Within r2SCAN meta-GGA, wurtzite AlN containing 25 at.% antimony relative to total cations (zero external stress, random alloy modelled by one Al36Sb12N48 SQS) is found to have a static permittivity perpendicular to c (at fixed strain) of 19.16 and a static permittivity along c (at fixed strain) of 18.17.
wurtzite GaN with Ca on 16.7% of the cation sites and Ti on 16.7% of the cation sites (stress-free, one quasi-random Ga32Ca8Ti8N48 cell) was studied in DFT-LDA (remark: not checked against measurements), where its static permittivity perpendicular to c (at fixed strain) equals 12.06 and its static permittivity along c (at fixed strain) equals 14.23.
Within DFT-LDA, wurtzite AlN containing 33.3 at.% lutetium relative to total cations ((0001) film, +2% epitaxial strain, one Al32Lu16N48 SQS supercell) (remark: not checked against measurements) is found to have a static permittivity perpendicular to c (at fixed strain) of 9.95 and a static permittivity along c (at fixed strain) of 14.19.
wurtzite Al0.75Sc0.25N containing 16.7 at.% lanthanum relative to total cations ((0001) film, -3% epitaxial strain, one Al28Sc12La8N48 SQS supercell) was studied in r2SCAN meta-GGA (remark: not checked against measurements), where its static permittivity perpendicular to c (at fixed strain) equals 12.92 and its static permittivity along c (at fixed strain) equals 15.35.